Computed values

Crystal  Symmetry  Theory  Result  measured
Mg2CuAl  P63/mmc  r²SCAN  volume per atom 17.3 Å^3/atom  -
La3Pt4As2  C2/m  r²SCAN  average Bader charge of La 1.72 e; average Bader charge of Pt -0.99 e; average Bader charge of As -0.60 e  -
CrFe6Al5  Cmmm  r²SCAN  net magnetic moment μ 0.00 μB/atom  -
Ba2IrO4  P4/mmm  r²SCAN  abs(m_spin) on Ir (SOC) 1.11 μ_B; abs(m_spin) on O (SOC) 0.26 μ_B  -
HfCr5P3  P21/m  r²SCAN  average Bader charge of Hf 1.69 e; average Bader charge of Cr 0.64 e; average Bader charge of P -1.62 e  -
Sr2AuP  P21/m  HSE06  calculated VBM–CBM gap 1.22 eV  -
SrGa3Al9O19  P63/mmc  r²SCAN  energy above the ground-state hull 0.0 meV atom⁻¹; cohesion energy 6.08 eV/atom; crystal density 4.63 g/cm³  -
Sr5YSe6  C2/m  r2SCAN+rVV10  DOS(E_F) 0.22 per eV per atom  -
ScZrGa6  P4/mmm  r²SCAN  average volume of scandium atoms by Bader partitioning 11.2 Å^3; average volume of zirconium atoms by Bader partitioning 14.9 Å^3; average volume of gallium atoms by Bader partitioning 18.3 Å^3  -
Ca2Zn3GaGe4  P-4m2  r²SCAN  imaginary part of the interband dielectric function at 3 eV 21; imaginary part of the interband dielectric function at 5 eV 6.6  -
BaGa2Ge2O8  P21/c  r²SCAN  incompressibility 65 GPa  -
orthorhombic CaCl2  Pnnm  GW (G0W0@r2SCAN)  calculated VBM–CBM gap 9.25 eV  band gap 10.5 eV (single crystal, XPS and quantum yield)
C5H5CoN7O2  P21/c  r2SCAN+rVV10  average Bader charge of Co 1.38 e; average Bader charge of C 0.42 e; average Bader charge of O -0.97 e; average Bader charge of N -0.45 e; average Bader charge of H 0.32 e  -
NaAuP2  C2/c  HSE06  calculated minimum vertical gap between the valence and conduction bands 1.09 eV; bandgap calculated with spin–orbit coupling (SOC) 0.62 eV; calculated E_g^dir (with SOC) 1.14 eV  -
Ra2AgF6  Cmce  r²SCAN  nearest-neighbour Ag–F distance 2.08 Å; nearest-neighbour Ra–F distance 2.69 Å  -
BaPtAl  P4/nmm  r2SCAN+rVV10  imaginary part of the interband dielectric function at 0.5 eV 33; imaginary part of the interband dielectric function at 0.75 eV 28; imaginary part of the interband dielectric function at 1 eV 21; imaginary part of the interband dielectric function at 1.25 eV 19; imaginary part of the interband dielectric function at 1.5 eV 18; imaginary part of the interband dielectric function at 2 eV 16  -
CuNiF2  R-3m  r2SCAN+U+rVV10  L* (CIELAB colour) 63; CIELAB red-green coordinate a* 5; CIELAB b* -1; CIELAB chroma 5  -
Sc5Cl8 (pentascandium octachloride)  C2/m  r2SCAN+rVV10  DOS(E_F) 0.22 per eV per atom  -
Y2MgAl2  P4/mbm  r²SCAN  average volume of yttrium atoms by Bader partitioning 18.9 Å^3; average volume of magnesium atoms by Bader partitioning 12.4 Å^3; average volume of aluminum atoms by Bader partitioning 36.2 Å^3  -
C12H30O24Sm2  P-1  r2SCAN+rVV10  second-order elastic constant C45 3.3 GPa; second-order elastic constant C46 -1.7 GPa; second-order elastic constant C56 -3.8 GPa  -
alpha-cadmium chromate  -  r2SCAN + spin-orbit coupling  band gap E_g including spin-orbit coupling (r2SCAN) 2.45 eV  -
SrAu4In2Al  R-3m  r²SCAN  imaginary part of the interband dielectric function at 0.5 eV 52; imaginary part of the interband dielectric function at 0.75 eV 60; imaginary part of the interband dielectric function at 1 eV 46; imaginary part of the interband dielectric function at 1.25 eV 26; imaginary part of the interband dielectric function at 1.5 eV 26; imaginary part of the interband dielectric function at 2 eV 22  -
Ca2Mn12P7  P-6  r²SCAN  average Bader charge of Ca 1.36 e; average Bader charge of Mn 0.61 e; average Bader charge of P -1.43 e  -
Ca(BF4)2  C2/m  r²SCAN  average Bader charge of Ca 1.76 e; average Bader charge of B 2.53 e; average Bader charge of F -0.85 e  -